We ran r²SCAN+rVV10 on Sb16Se3 (R-3m) and found that its Sb–Se nearest-neighbor distance is 2.85 Å and its NN Sb–Sb separation is 2.90 Å.
We ran DFT-HSE06 on ZrTiRh2Sb2 (Pm) and found that its computed energy gap is 1.49 eV.
When L12 Rh3V is calculated with DFT-r2SCAN, the C_abs/V of a small sphere in water (400–700 nm) is 5.5 μm²/μm³ and the C_abs/V of a small sphere in water (700–1350 nm) is 1.9 μm²/μm³.
We ran r²SCAN+rVV10 on FNTl (P21/c) and found that its E_form is -1.25 eV/atom.